DFT results

ωB97M-V//ωB97X-D3(BJ) predicts that the appearance of Br⁺ from gaseous CCl₂BrI under electron impact (co-products: CCl₂I + 2 e⁻) has a minimum energy thermochemically required for the reaction at 0 K of 13.88 eV.
RPBE//rev-vdW-DF2 gives the surface step SiH₃OC(CF₃)(CHC(CF₃)(O))* → SiH₂OC(CF₃)(CHC(CF₃)(O))* + H* on the Ir(111) surface (remark: the path may rise further; it probably has a faster way to split; only an estimate, as no saddle converged) an apparent activation energy relative to the gas-phase reactant of 0.48 eV.
rev-vdW-DF2 on r2SCAN+rVV10 geometries gives the reaction As-As + H2O → As-OH + H-As of one molecule with one As-As bond in amorphous phase of As₂Se₃ (at one 2.52 Å bond picked for a low transition state, with the attacked As bonded to 2 Se and 1 As, and the leaving As to 2 Se and 1 As at angles of 86° and 96° to the bond) (remark: barely checked against measurements; a learned potential made the glass; other bonds change too; probably about 0.2 eV too low, to judge by coupled cluster on molecules; the highest of 2 saddles) an E_act with respect to the molecule's most favorable state next to the bond of 0.70 eV.
r2SCAN+rVV10 predicts that polar orthorhombic (Pca21) HfO2 with B on 6.25% of the cation sites and compensating vacancies on 1.56% of the O sites (stress-free, one quasi-random Hf30B2O63 cell, uniform polarization reversal with the polar and spacer layers swapping roles) (remark: this method missed its lab check; another path to the same state is lower; real films switch at far lower fields) has an E_c,int from the path's maximum slope, forward direction of 15.4 MV/cm and an ideal coercive field from the steepest point of the switching energy profile, backward of 3.4 MV/cm.
harmonic transition-state theory on r2SCAN+rVV10//rev-vdW-DF2 predicts that CH₂* -> CH* + H* on RhSi(011) with the MnP structure, Si-terminated, in the b < a < c setting (remark: the same calculation in rev-vdW-DF2 missed its lab check on barriers) has a log10 of the forward rate constant in s⁻¹ at 200 °C of -0.5, a log10 of the forward rate constant in s⁻¹ at 300 °C of 1.9, a log10 of the forward rate constant in s⁻¹ at 400 °C of 3.6 and a 300 °C reverse rate constant per site at unit coverages, log10(k/s⁻¹) of 7.4.
r2SCAN + defect scattering theory gives Ni vacancy in Ni3Si (Pm-3m) (remark: not checked against measurements) a dρ_0/dc (c → 0) of 22.4 μΩ cm per at.%.
r2SCAN+rVV10 predicts that the reaction Cl* + BuSH → SBu* + HCl (BuSH = butanethiol) on β-Si₃N₄(0001) surface with 6.0 Cl atoms and 6.0 NH groups per nm² (1.50 nm² supercell) (remark: not checked against measurements) has a reaction energy to the adsorbed products, relative to the separated reactants of 0.03 eV, a ΔE, separated reactants → separated products of 0.26 eV and a ΔE_des (gaseous product) of 0.23 eV.
rev-vdW-DF2 gives the decomposition of Al(CH₃CH(CH₂)CH₃)2* to Al(CH₃CH(CH₂)CH₃)* and CH₃CH(CH₂)CH₃* on the Al/Rh-terminated (110) surface of RhAl (remark: this method puts whole depositions too far uphill) a Δ_rE for separately adsorbed species of 0.01 eV.
CCSD(T)//ωB97X-D3(BJ) predicts that gas-phase dissociative attachment (e + RhO(OH) → OH⁻ + RhO) (remark: not checked against measurements; some of this molecule's thresholds have a large triples correction) has a minimum energy thermochemically required for the reaction at 0 K of 1.46 eV.
r²SCAN gives wurtzite AlN alloyed with Sc at 16.7% of cation sites, where Sc-containing and Sc-free basal cation planes alternate (unstrained Al₄₀Sc₈N₄₈ supercell) an a-axis length of 3.181 Å and a unit-cell parameter c of 5.025 Å.
r²SCAN gives an N dangling bond (backed by two Si) near the interface of nitrided SiO2 on Si(001) (1.9 Å into the amorphous SiO2 from interface 2, total charge 0, reaction: N-H → bare N + H on a nearby anion) (remark: one path at one site in one model; not checked against measurements) a forward barrier height of 3.09 eV, an E_a,rev of 0.64 eV and an energy of reaction (final minus initial state) of 2.44 eV.
r2SCAN+rVV10 gives a short-circuited TiN(111)/Al₀.₆₇Sc₀.₃₃N(0001)/TiN(111) capacitor with a wurtzite film and Ti-terminated electrodes (16 cation monolayers, zigzag-chain minority-cation order, rs-TiN epitaxially strained to the film, abrupt interfaces, single-domain state, values for the interface that P points away from) (remark: not checked against measurements; the electrode is strained by up to 5.6%) an areal density of Sc(film)–Ti(electrode) contacts of 14.5 per nm², a shortest Sc(film)–Ti(electrode) distance of 2.69 Å and a ⟨d⟩ of Sc(film)–Ti(electrode) contacts of 3.18 Å.